DFT (r2SCAN) run on orthorhombic gallium(II) sulfide (Pnnm, No. 58), ε_[100] = +1%, uniaxial finished: longest distance from S to its first shell of neighbours = 2.336 Å, mean transverse strain = -0.258 %
DFT (LDA) run on orthorhombic Zn3Rh6NbHf2 (Immm, No. 71) finished: density of states within about 0.4 eV of the Fermi level = 0.459 states/eV per atom
RPA@PBEsol run on cubic CoRuHfSi (F-43m, No. 216) (remark: doubtful: it includes the strain energy of another functional's geometry) finished: energy of formation = -0.5 eV per atom
DFT (r2SCAN) run on In4N2PSb (P3m1) finished: volume = 22 Å³ per atom
r2SCAN+SOC run on L10 manganese aluminum, ε_[100] = -0.5%, uniaxial finished: net moment = 1.4 μB per atom
HSE03 run on Heusler GaCo2Fe, biaxially strained by +2.4% in the (001) plane finished: lowest optical phonon at the zone centre (negative if imaginary) = 188.8 cm⁻¹
DFT (r2SCAN) run on monoclinic OsRbCsO2F4 (Cm, No. 8), biaxially strained by -3% in the (001) plane finished: volume = 17 Å³ per atom
DFT (r2SCAN) run on rhombohedral ZnCd6Se3Te4 (R3m, No. 160) (remark: without LO-TO splitting) finished: top optical phonon = 216 cm⁻¹
PET-MAD-S 1.6 (machine-learned potential) run on InGaAs2 (Pmc21) finished: energy of formation = -0.4 eV per atom
DFT (r2SCAN) run on K3HCl2 (P-3m1), +1.5% uniaxial strain along [11-20] finished: lowest optical phonon at the zone centre (negative if imaginary) = 67.15 cm⁻¹, mean electronic relative permittivity = 2.337, long-wavelength refractive index (mean over directions) = 1.529
DFT (PBEsol) run on trigonal Hf4CN3 (P-3m1, No. 164) finished: density of states within about 0.2 eV of the Fermi level = 0.238 states/eV per atom, shear modulus (Hill average) = 166.2 GPa, Young's modulus (Hill average) = 412.6 GPa, elastic constant C11 = 524.5 GPa, elastic constant C12 = 157.2 GPa, elastic constant C13 = 113.0 GPa
hybrid DFT (HSE06) run on Bi2O2S (Pnnm), +0.5% uniaxial strain along [001] (remark: without LO-TO splitting) finished: top optical phonon = 563 cm⁻¹
r2SCAN+D3(BJ)-ATM run on monoclinic Al2Mo3Hf2Ta (C2, No. 5) finished: density of states within about 0.2 eV of the Fermi level = 1.007 states/eV per atom
DFT (PBEsol) run on orthorhombic AgNa2K3Te3 (Amm2, No. 38) finished: energy of formation = -0.8 eV per atom
DFT (PBEsol) run on tetragonal CuRh2Zr (P4/mmm, No. 123) finished: elastic constant C13 = 172.0 GPa, elastic constant C33 = 291.1 GPa, elastic constant C44 = 110.2 GPa, Poisson's ratio (Hill average) = 0.309, longitudinal speed of sound in a polycrystal = 5.634 km/s, transverse speed of sound in a polycrystal = 2.959 km/s
PET-OMat-S (machine-learned potential) run on WRu3In2 (P4/mmm) finished: lowest optical phonon at the zone centre (negative if imaginary) = 76.53 cm⁻¹
optB86b-vdW run on trigonal ZrTa2Si3C6 (P3m1, No. 156) finished: volume = 13 Å³ per atom
PET-MAD-S 1.6 (machine-learned potential) run on CsH2N (Cm), +1% biaxial strain in the (100) plane (remark: doubtful: it relaxed to a cell whose proportions differ from the given one's by over 8%) finished: mean in-plane stress, positive in tension = 0.202 GPa
DFT (r2SCAN) run on orthorhombic Mg2BaP2 (Fddd, No. 70) finished: energy of formation = -1.1 eV per atom
vdW-DF run on trigonal Ga2Zn2LaBa (P-3m1, No. 164) finished: volume = 27 Å³ per atom
PET-MAD-S 1.6 (machine-learned potential) run on tetragonal MoTa4C4 (I4/m, No. 87) finished: shear modulus (Hill average) = 109.4 GPa, Young's modulus (Hill average) = 285.1 GPa, elastic constant C11 = 433.7 GPa, elastic constant C12 = 191.6 GPa, elastic constant C13 = 97.26 GPa, elastic constant C33 = 531.8 GPa
DFT (r2SCAN) run on monoclinic ordered Ge0.8Sn0.2 (C2/m, No. 12) finished: energy of formation = 0.0 eV per atom
DFT (PBEsol) run on tetragonal Au2CuY (I4/mmm, No. 139) (remark: without LO-TO splitting) finished: top optical phonon = 180 cm⁻¹
PET-OMAD-S (machine-learned potential) run on monoclinic ordered CaTiSn0.5Si0.5O5 (C2, No. 5), biaxially strained by +1.5% in the (010) plane finished: lowest optical phonon at the zone centre (negative if imaginary) = -171.7 cm⁻¹